Simulation summary

At the LDA level, ZnSnO$_3$ (zinc metastannate) (R32) (-3.6% isotropic strain within the (0001) plane) shows a m$_e$* of 0.17 m_e.
At the r2SCAN level, Cs$_3$Cl$_2$Br (Immm) (-2.4% uniaxial deformation along [100]) shows a m$_e$* of 0.39 m_e.
According to LAK, HfZr$_2$SiO$_8$ (Amm2) has a m$_e$* of 0.89 m_e.
According to rev-vdW-DF2, the lead hafnium titanium oxide Pb$_2$HfTiO$_6$ (I4mm) (external pressure of 5 GPa) (remark: doubtful) has a m$_e$* of 0.81 m_e.
According to PBE, the barium zirconium lead oxide Ba$_2$ZrPbO$_6$ (Fm$\bar{3}$m) (-1.5% isotropic strain within the (111) plane) has a m$_e$* of 0.37 m_e.
At the revPBE level, the hafnium zirconium oxide HfZr$_3$O$_8$ (P$\bar{4}$m2) shows a m$_e$* of 0.92 m_e.
At the TPSS level, brownmillerite Sr2In2O5 (Ima2) (+1.6% uniaxial strain along [100], other dimensions held) shows a m$_e$* of 0.29 m_e.
According to PBEsol, Li$_2$TaAsO$_6$ (R3) has a m$_e$* of 0.72 m_e.
According to PBE, a two-dimensional structure of Pt$_3$SSe$_5$ (fixed Sn$_3$SSe$_5$ cell) has a m$_e$* of 0.32 m_e.
According to LDA, Cu$_2$S (cuprous sulfide) (P4$_3$2$_1$2) (+0.5% uniaxial deformation along [110]) has a m$_e$* of 0.25 m_e.
According to PBEsol, the tin silicide SnSi$_5$ (C2/m) (remark: doubtful: the gap is so narrow that the bands may be inverted) has a m$_e$* of 0.27 m_e.
At the PBEsol level, BaSrTi$_2$O$_6$ (BST50) (Amm2) (-0.5% isotropic strain within the (010) plane) shows a m$_e$* of 0.62 m_e.
According to optB88-vdW, TiGe$_2$O$_6$ (C2) (+3% uniaxial deformation along [001]) has a m$_e$* of 1.44 m_e.
According to PBEsol, the lithium tantalum niobium oxide Li$_2$TaNbO$_6$ (R3) (external pressure of 6 GPa) (remark: doubtful: the result may have an error that comes from the set-up or the analysis) has a m$_e$* of 1.35 m_e.
At the PBEsol level, the zirconium titanium oxide ZrTi$_3$O$_8$ (C222) (+1.2% isotropic strain within the (100) plane) shows a m$_e$* of 0.66 m_e.
At the r2SCAN level, the tin scandium tantalum oxide Sn$_2$ScTaO$_6$ (Fm$\bar{3}$m) shows a m$_e$* of 0.27 m_e.